Computed values

We ran PET-MAD-S 1.6 (machine-learned potential) on CuIn3As2Se2 (P-4m2) and found that its bulk elastic modulus is 57 GPa.